Simulation summary

Task: estimate the r²SCAN result for Hf2Pd2Sn in P4/mbm.
Answer: formation enthalpy -0.67 eV/atom

Q: What does r²SCAN+rVV10 give for As1 La1 Sr1 Te1 in #160?
A: The electron effective mass m* is 0.38 m_0.